r²SCAN+rVV10 gives YAuSnSe3 [Pnma, orthorhombic] an electrons per atom (filled shells, Se 4p) of 4.6 and a band centre from the valence band top (filled shells, Se 4p) of -2.89 eV.